DFT results

r2SCAN+rVV10 run on Cs5RbIn2Bi2As2 (C2/m), (001) surface finished: E_surf = 0.25 J/m^2
r2SCAN+rVV10 run on (001) HfCsO₂F surface (No. 123) finished: E_surf = 0.73 J/m^2
r2SCAN+rVV10 run on SnGeSb2Te2 (P3m1), (01-12) surface finished: E_surf = 0.40 J/m^2
r2SCAN+rVV10 run on (201̄) m-gallium monotelluride surface finished: E_surf = 0.13 J/m^2